r2SCAN+rVV10 predicts that a C atom (bonded to O and 2 C) of intact adsorbed hexafluoroacetylacetone (enol) on bare cubic TaN(100), distorted (coverage 0.65 per nm²) (remark: the thin slab distorts; the surface is metastable, as it has a lower form) has a bond length C-O of 1.33 Å, a shortest bond length C-C of 1.37 Å, a longest bond length C-C of 1.52 Å and a height above the adsorbate-free surface's top heavy atom of 1.8 Å.

ωB97X-D3(BJ) gives the reactant complex (RC) of the oxidative addition MoCl4(g) + H2O(g) → MoH(OH)Cl4(g) (triplet state) an entropy at 298 K and 1 bar relative to the separated reactants of -127.7 J/(mol K), a total Hirshfeld charge on the first reactant's atoms of -0.18 e and a net spin population on the first reactant's atoms of 1.97.

scalar-relativistic PBE0 gives a two-atom system of uncharged Kr and Ru in free space (collision: head-on, energy: CM frame, electronic state: lowest found) (remark: not checked against measurements) a distance of closest approach (at 1000 eV) of 0.647 Å and a distance of closest approach (at 3000 eV) of 0.4638 Å.

r2SCAN+rVV10 on rev-vdW-DF2 geometries gives an ordered monolayer of the alkene C14H28 (Si-H* + R-CH=CH2 → Si-CH2CH2R*, R = dodecyl) on Si(111), with one H on each top Si atom (remark: this kind of calculation missed its lab check) a packing density with the lowest energy per molecule (out of 3.13, 3.91 and 5.21) of 3.91 molecules/nm².

transition-state theory on r2SCAN+rVV10 predicts that tricarbonyl(trimethylenemethane)ruthenium adsorbed on a full inhibitor layer of butylphosphonic acid (bound by BuPO3H2 + OH* → PC4H10O3* + H2O; 3.4 per nm²) on amorphous SiO2 with 4.1 OH per 100 Å² of surface (1.45 nm² slab cell, gas phase at 10 Pa) (remark: not checked against measurements; one patch of a glass that a learned potential made; the slab has a lower form; with estimated vibrations) has a log10 of the equilibrium fractional coverage by the intact molecule, ignoring reactions (250 °C) of -8.1.

transition-state theory on ωB97M-V//r2SCAN+rVV10 with a CCSD(T) cluster correction gives the reaction SiH2Cl* + H* → SiH2* + HCl(g) (elimination from an adsorbed fragment; the group's Cl leaves with the other site's H, and its Si atom bonds to that site) at an atom of a step's edge and the lower terrace's nearest (Si-SiH2Cl and C-H) on otherwise H-covered 4H-SiC(000-1) with bilayer steps (2.62 nm² cell) (remark: not checked against measurements) a log10 of the rate constant of crossing the barrier in s⁻¹ (1100 °C) of 1.7, a log10 of the rate constant of crossing the barrier in s⁻¹ (1350 °C) of 3.5 and a log10 of the rate constant of crossing the barrier in s⁻¹ (1600 °C) of 4.8.

r2SCAN+rVV10//rev-vdW-DF2 gives breakdown of CH3C already adsorbed on Al-terminated Al3Ta(110) into CH3* and adsorbed C (remark: the same calculation in rev-vdW-DF2 missed its lab check) an activation barrier from the adsorbed reactant of 2.05 eV.

PW6B95-D3(BJ)//ωB97X-D3(BJ) gives the gas-phase silylation Ni(tmeda)Cl2 + Si2H6 → Ni(tmeda)(SiH3)Cl + SiH3Cl (tmeda: tetramethylethylenediamine) (remark: not checked against measurements) an activation enthalpy at 298 K (from separated reactants, singlet path) of 95.9 kJ/mol.

ωB97M-V/SMD//B3LYP-D4 gives the aqueous cleavage of the Hf-O bond of Hf(OH)3-OHf(OH)3 (a cluster model of HfO2) by acetic acid (3 further explicit waters, etchant at 1 mol/L, a path on which the metal first binds the new group) (remark: this method missed its lab check; the metal has fewer neighbors than in many solids, so may react far more easily than its film; the metal may hold too few waters; ωB97M-V's barriers on metals are below measured ones; forms with a further bridge, which can be much lower, were left out) a Gibbs energy barrier at 25 °C (largest rise from the reactants or any minimum reached first) of 54.8 kJ/mol and a log10 of the Eyring rate per bond in s⁻¹ (25 °C, 1 mol/L of etchant) of 3.2.

r2SCAN+rVV10 gives a short-circuited CoAl(110)/Hf0.5Zr0.5O2(001)/CoAl(110) capacitor with a ferroelectric Pca2_1 film (8 cation planes thick, ordered alloy, CsCl-type CoAl strained to fit the film, abrupt single-domain model, polarization counted from cubic fluorite, at the interface that the polarization points toward) (remark: not checked against measurements; the electrode is strained by up to 6.9%; the film reconstructed here) an areal density of contacts from the film's Zr to the electrode's Al of 10.1 per nm², a shortest length of contacts from the film's Zr to the electrode's Al of 2.80 Å, a mean length of contacts from the film's Zr to the electrode's Al of 3.09 Å, an areal density of contacts from the film's Hf to the electrode's Al of 10.1 per nm², a shortest length of contacts from the film's Hf to the electrode's Al of 2.81 Å and a mean length of contacts from the film's Hf to the electrode's Al of 3.11 Å.

HSE06 gives Zr5Sb3S in P63/mcm (r2SCAN structure) a ballistic conductance per area (across the (0001) plane) of 0.377 ×10¹⁵ S/m², a ballistic conductance per area (across the (10-10) plane) of 0.233 ×10¹⁵ S/m², a ballistic conductance per area (across the (11-20) plane) of 0.235 ×10¹⁵ S/m² and a ballistic conductance per area (across the (10-11) plane) of 0.343 ×10¹⁵ S/m².

transition-state theory on rev-vdW-DF2//r2SCAN+rVV10 gives the reaction MoO2Cl2 → MoO2Cl* + Cl* (dissociative adsorption) on Ru(0001)-(2×2)-O surface (0.25 ML, hcp sites) (1.01 nm² surface cell) (remark: r2SCAN+rVV10 missed its lab check on barriers; a barrierless path may exist; the path was followed in a higher electronic state) a log10 of the rate constant of crossing the barrier in s⁻¹ (from the adsorbed state, 100 °C) of 9.1, a log10 of the rate constant of crossing the barrier in s⁻¹ (from the adsorbed state, 200 °C) of 9.9, a log10 of the rate constant of crossing the barrier in s⁻¹ (from the adsorbed state, 300 °C) of 10.5 and a log10 of the rate constant of crossing the barrier in s⁻¹ (from the adsorbed state, 400 °C) of 10.8.